crystal	space group	method	relative total energy (I-42d phase taken as zero) [meV atom⁻¹]
InCuSe2	No. 115	PET-OMAD-S (machine-learned potential)	0.9